DFT results

[r²SCAN ΔSCF on r²SCAN+rVV10 geometries] clean RuAl(110) surface, Cr atom (bonded to 6 C, and to 2 Al of the surface) of intact adsorbed Cr(CO)6, adsorption density 1.00 nm⁻² (remark: not checked against measurements; at best metastable, as a reacted form is lower; less sure for a transition metal in a compound): Cr 2p3/2 binding energy shift relative to Cr bonded to 6 C in gas-phase Cr(CO)6, with the work function of the adsorbate-free surface added = -2.96 eV, chromium 2p3/2 chemical shift (initial-state part, relative to chromium bonded to 6 C in Cr(CO)6 vapour, after adding the work function of the surface without adsorbates) = -0.27 eV, screening contribution to the Cr 2p3/2 binding energy shift with respect to Cr bound to 6 C in gaseous Cr(CO)6, with the work function of the adsorbate-free surface added = -2.69 eV